Computed values

- orthorhombic Mn3C (space group Pnma): r2SCAN meta-GGA (remark: the magnetic order is undecided) net magnetic moment μ 0.67 μB/atom
- triclinic BiAlO3 (space group P-1): r2SCAN meta-GGA net magnetic moment μ 0.00 μB/atom
- orthorhombic NiCl2 (space group Pbcn): r2SCAN+U net magnetic moment μ 0.00 μB/atom
- tetragonal Mn2AlGe (space group P4/mmm): r2SCAN meta-GGA net magnetic moment μ 0.00 μB/atom
- FeCrN2 (space group I-42d): r2SCAN meta-GGA net magnetic moment μ 0.50 μB/atom
- nickeline (NiAs) (space group P63/mmc): r2SCAN meta-GGA net magnetic moment μ 0.00 μB/atom
- trigonal Ni2GeTe5 (space group P-3m1): r2SCAN+rVV10 net magnetic moment μ 0.00 μB/atom
- trigonal Y2PtSe5 (space group P-3m1): r2SCAN+rVV10 net magnetic moment μ 0.00 μB/atom
- tetragonal Sc2Rh5AlB2 (space group P4/mmm): r2SCAN meta-GGA net magnetic moment μ 0.00 μB/atom
- BaGa3SbO5 (space group P41): r2SCAN meta-GGA net magnetic moment μ 0.00 μB/atom
- ScWGe2 (space group Immm): r2SCAN meta-GGA net magnetic moment μ 0.00 μB/atom
- monoclinic CuPtMo2S6 (space group C2): r2SCAN+rVV10 net magnetic moment μ 0.00 μB/atom
- orthorhombic CuHgO2 (space group Imma): r2SCAN+rVV10 net magnetic moment μ 0.00 μB/atom
- NiPt5Sb (space group P4/mmm): r2SCAN meta-GGA net magnetic moment μ 0.00 μB/atom
- Mn2FeBr6 (space group Pnnm): r2SCAN+rVV10 net magnetic moment μ 0.00 μB/atom
- CoF3 (space group C2/c): HSE06 hybrid DFT net magnetic moment μ 0.00 μB/atom
- trigonal LiZn2ScS4 (space group P-3m1): r2SCAN meta-GGA net magnetic moment μ 0.00 μB/atom
- cubic FeIr2Be (space group Fm-3m): r2SCAN meta-GGA net magnetic moment μ 1.03 μB/atom
- SrSnNbN3 (space group Pcca): r2SCAN meta-GGA net magnetic moment μ 0.00 μB/atom
- orthorhombic TiGeO2 (space group Cmmm): r2SCAN+U (remark: the magnetic order is undecided) net magnetic moment μ 0.01 μB/atom
- triclinic Ba2CaRuSb3 (space group P-1): r2SCAN meta-GGA (remark: the magnetic order is undecided) net magnetic moment μ 0.02 μB/atom
- monoclinic CuInO(AsO4) (space group P21/c): r2SCAN+rVV10 (remark: the magnetic order is undecided) net magnetic moment μ 0.12 μB/atom
- tetragonal ZnOs2O6 (space group P42/mnm): r2SCAN meta-GGA net magnetic moment μ 0.00 μB/atom
- TiSn3O5 (space group P21/m): r2SCAN+rVV10 net magnetic moment μ 0.00 μB/atom